Simulation summary

HSE06 run on Si4C [Imm2], neutral v_Si center (site 3 of 5), 30-atom host supercell, C-rich regime (remark: doubtful: it includes the strain energy of another functional's geometry) finished: defect formation energy = 1.71 eV
MACE-MPA-0 (machine-learned potential) run on HfV6P4 [P-6m2], neutral vanadium on the P site (9-fold site), relative to the pure elements, supercell of 33 atoms finished: defect formation energy = 3.86 eV
PBEsol run on AgCu7 [Cmmm], neutral C interstitial, 32-atom cell, Cu-rich finished: defect formation energy = 2.26 eV
BLYP+D3(BJ) run on CdZn2O3 [Pm], neutral v_Cd center (site 1 of 2), relative to the pure elements, supercell of 24 atoms (remark: doubtful: it includes the strain energy of another functional's geometry) finished: defect formation energy = 5.14 eV
LDA run on Mg3ZrPt2 [Pmc21], neutral Mg_Pt center (next to 5 Mg and 4 Zr), relative to the pure elements, supercell of 24 atoms (remark: doubtful: it includes the strain energy of another functional's geometry) finished: defect formation energy = 2.80 eV
PBEsol run on ordered NbAs0.25P0.75 [Pc], neutral As_P center (site 1 of 3), relative to the pure elements, supercell of 32 atoms finished: defect formation energy = 0.78 eV
HSE06 run on NiAu4Cu3Sn4 [Pmmm], neutral Sn_i center, relative to the pure elements, supercell of 24 atoms (remark: doubtful: it includes the strain energy of another functional's geometry) finished: defect formation energy = 2.43 eV
r2SCAN run on ordered Sc0.25In0.25Al0.5N [Pmm2], neutral v_Al center (site 1 of 2), relative to the pure elements, supercell of 32 atoms finished: defect formation energy = 7.78 eV
MACE-MPA-0 (machine-learned potential) run on ScPt3Al2 [P63/mmc], neutral Sc_Al center, relative to the pure elements, supercell of 48 atoms finished: defect formation energy = 0.14 eV
r2SCAN+rVV10 run on Ti4CrPd3 [P4/mmm], neutral v_Cr center, relative to the pure elements, supercell of 32 atoms finished: defect formation energy = 1.37 eV
LDA run on Y2Ni4CuAs3 [P-4m2], neutral v_As center (4-fold site), relative to the pure elements, supercell of 30 atoms (remark: doubtful: it includes the strain energy of another functional's geometry) finished: defect formation energy = 3.98 eV
LDA run on Ta2Mo5 [R-3m], neutral v_Mo center (next to 10 Mo and 4 Ta), 28-atom host supercell, Ta-rich regime (remark: doubtful: it includes the strain energy of another functional's geometry) finished: defect formation energy = 3.79 eV